Simulation summary

| Crystal | Space group | Case | Theory | Remark | Result |
|---|---|---|---|---|---|
| clean Ta(110) single-crystal surface | - | ordered monolayer of the alkyne C10H18 (R-C≡CH → RCC* + ½ H2, R = octyl), grafting density 3.72 molecules/nm², 2 per simulation cell | optB88-vdW on rev-vdW-DF2 geometries | not checked against measurements; noisy by about 0.05 eV | work function of the uncoated surface 4.99 eV |
| the reaction SiH3Cl* → SiH3* + Cl* on Si-terminated TaSi2(10-12) precovered with 3.9 N(CH3)2 per nm² | - | 1.53 nm² cell | rev-vdW-DF2 | this method missed its lab check on clean surfaces' barriers; the surface itself rearranges; the layer rearranges into a higher form than its reference, and a lower one may exist | reverse activation barrier from the separately adsorbed products 1.47 eV |
| bilayer of a-Al<sub>2</sub>O<sub>3</sub> on top of a-InGaZn<sub>4</sub>O<sub>7</sub> | - | In atom (bonded to 6 O at 2.12 to 2.47 Å; bonded to the added O; 0.5 Å into the amorphous InGaZn4O7 from the interface) at interstitial O (charge -2; 0.3 Å into the amorphous Al2O3 from the interface) in a stack | r²SCAN ΔSCF on HSE06 geometries | atoms' shifts narrowly missed their lab check; one small model of the interface; includes a wider rearrangement of the stack; atoms move off their sites | core-level In 3d binding-energy shift (relative to the mean line inside the amorphous InGaZn4O7 without the defect) 0.16 eV |
| single Pb adatom on a free-standing pristine InSe monolayer | - | - | RPBE on r²SCAN+rVV10 geometries | not checked against measurements | barrier to pass through the sheet from where it lands 1.94 eV |
| β-Si<sub>3</sub>N<sub>4</sub>(0001) (NH<sub>2</sub>: 6.0 nm⁻², NH: 6.0 nm⁻²) | - | band of the wag of NH2 bonded to two Si (one mode per cell) at the reacting site before the step N-MoF5* + N2H4 → N-MoF4(NHNH2)* + HF (earlier: MoF6 binds at N-H and loses F as HF; one surface proton had also moved), supercell cross-section 1.5 nm² | rev-vdW-DF2 | not checked against measurements | infrared intensity (per cell, field normal to the surface) 14 km/mol |
| amorphous In-Ga-Zn-O (In:Ga:Zn = 1:3:6) | - | O atom (of a hydroxyl; neighbours In at 2.10 Å (which has 5 O), Zn at 2.26 Å (5 O), In at 2.28 Å (5 O); H at 0.990 Å; 0.99 Å from the defect) at an O vacancy holding two H (charge +2; as one H on metal and a hydroxyl; the missing O was bonded to 3 In and 1 Zn; nearest metals In at 2.2 Å, In at 2.4 Å, Zn at 2.5 Å, In at 3.1 Å and In at 3.2 Å) | HSE06 on r²SCAN geometries | such values missed their lab check; a learned potential made the glass | quadrupole coupling C_Q of ¹⁷O -5.23 MHz; field-gradient asymmetry η 0.41 |
| indium(III) phosphide (InP) | - | interstitial H atom (H<sub>i</sub>), charge 0, spin 1/2, about C3v symmetry, nucleus: In with 3 P at 2.58 Å, with the most spin | HSE | this charge is never the stable one; the isotropic part lacks core polarization | principal ¹¹⁵In hyperfine value (smallest in size) 3481 MHz; principal ¹¹⁵In hyperfine value (middle in size) 3481 MHz; principal ¹¹⁵In hyperfine value (largest in size) 3810 MHz |
| heavily tellurium-doped GaSb (F-43m, 1.1×10²¹ dopant atoms/cm³ on 6.25% of the antimony sites) | - | ordered neutral dopants, r2SCAN+rVV10 lattice parameters of the pristine host, spin-orbit coupling neglected | HSE06 on r²SCAN geometries | this method missed its lab check; the sampled k-points may miss some valleys | Fermi level above the valence band edge 1.461 eV; rise of the absorption edge 0.671 eV; optical effective mass of the electrons 0.206 m_e; unscreened plasma energy 2.71 eV |
| MoF<sub>6</sub>/SiCl<sub>4</sub>/H<sub>2</sub> thermal ALD of MoSi<sub>2</sub> on Mo/Si-terminated tetragonal MoSi<sub>2</sub>(110) | - | doses: 10 Pa for 2 s then 100 Pa for 10 s then 100 Pa for 10 s, with 5 s purges | a mean-field microkinetic model on rev-vdW-DF2 (worse than guessing on published processes) | this model missed its lab check; saturation is unsure, as dense layers rebuild the surface; no growth of MoSi2; that may be false, as this functional puts deposition too far uphill | net Mo growth per cycle (400 °C) 0.017 atoms/nm²; net Si growth per cycle (400 °C) 0.00 atoms/nm² |
| α-cristobalite SiO2(101) with 4.9 Si-CH3 per nm² | - | etch step (*O)3Si(CH3) + HF(g) + H2O(g) → (*O)3SiF + CH4(g) + H2O(g) (HF replacing CH3, with H2O as the proton's relay), 1.63 nm² cell | HSE06-D3(BJ)//r²SCAN+rVV10 | - | lowest unoccupied level of the slab (after the step, with any gaseous product gone, relative to vacuum) -0.78 eV |
| amorphous In-Ga-Zn oxide (In:Ga:Zn = 2:1:1) | - | hydroxyl's O at interstitial H (charge -1; with two electrons trapped on metals) | LAK on r²SCAN geometries | such values missed their lab check; a learned potential made the glass; most sites may ionize in a larger cell; some sites aren't minima in HSE06; most sites include a lasting rearrangement of the glass; most sites are probably less stable than at charge +1 | size of the quadrupole coupling C_Q of ¹⁷O (mean over the 4 sites where it's bonded to 1 In, 1 Ga and 1 Zn) 5.98 MHz; size of the quadrupole coupling C_Q of ¹⁷O (mean over the 4 sites where it's bonded to 1 In and 2 Zn) 4.81 MHz |
| gaseous SiCl3(dmae) | - | name: trichloro(2-dimethylaminoethoxy)silane | binary-encounter-Bethe (BEB) theory on G0W0 levels//ωB97X-D3(BJ) | not checked against measurements | electron-impact ionization rate coefficient (Maxwellian electrons, kT = 2 eV) 5.2e-16 m³/s; electron-impact ionization rate coefficient (Maxwellian electrons, kT = 3 eV) 4.7e-15 m³/s; electron-impact ionization rate coefficient (Maxwellian electrons, kT = 5 eV) 3.3e-14 m³/s; electron-impact ionization rate coefficient (Maxwellian electrons, kT = 10 eV) 1.9e-13 m³/s |
| HfZrO4 | Pc | Al on Zr's site next to Y on Hf's site, polar orthorhombic phase, Hf and Zr in alternate (001) planes, charge -1, spin 1/2, about C1 symmetry, nucleus: Al with 6 O at 1.92 to 2.01 Å, part of the defect, 1.92 Å from the atom with the most spin | r²SCAN on HSE06 geometries | this charge is never the stable one | quadrupole coupling eQVzz/h of ²⁷Al 3.23 MHz; net spin on the atom (in its Voronoi cell) -0.009 electrons |
| MgO | Fm-3m | Au on Mg's site, charge 0, spin 1/2, about D4h symmetry, nucleus: Mg with 6 O at 2.04 to 2.11 Å, 4.24 Å from the atom with the most spin, mean of 4 alike | DD-PBE0 on HSE06 geometries | the isotropic part lacks core polarization | isotropic ²⁵Mg hyperfine coupling a -2.91 MHz; axial ²⁵Mg hyperfine coupling b (A∥ = a + 2b) -0.42 MHz |
| a shorted capacitor of wurtzite Al0.67Sc0.33N (0001) between Mo(110) electrodes | - | 8 cation planes thick, ordered alloy with zigzag chains of the rarer cation, bcc Mo strained to fit the film, single domain, with Ti in place of the metal of the electrode's first plane at its top interface | LDA on r²SCAN+rVV10 geometries | not checked against measurements; an interface reacted | difference between the polarities in the two interfaces' mean electron barrier (polarized up minus down) -0.05 eV |
| amorphous ternary oxide containing indium and gallium in a mole ratio of 1 to 5 | - | Ga atom (bonded to 4 O; 2.93 Å from the defect) at interstitial H (charge +1; as a hydroxyl; nearest metals Ga at 2.5 Å, In at 2.6 Å, Ga at 2.6 Å, In at 2.6 Å and Ga at 2.7 Å) | HSE06 on r²SCAN geometries | such values missed their lab check; a learned potential made the glass | quadrupole coupling C_Q of ⁷¹Ga 22.8 MHz |